Calculated properties

| Crystal | System | Theory | Remark | Defect-induced initial-state O 1s core-level shift for one atom 3.7 Å from the defect center [eV] | Defect-induced initial-state Si 2p core-level shift for one atom 3.7 Å from the defect center [eV] | Defect-induced initial-state Si 2p core-level shift for one atom 3.8 Å from the defect center [eV] |
|---|---|---|---|---|---|---|
| model structure 3 for the SiO2-on-Si(001) system | interstitial H (charge -1; 4.5 Å into the amorphous SiO2 from the interface; nearest its centre are H at 0.0 Å, Si at 1.5 Å and O at 2.3 Å) in a stack | PBEsol on HSE06 geometries | atoms' shifts narrowly missed their lab check; one small model of the interface | -0.39 | -0.39 | -0.52 |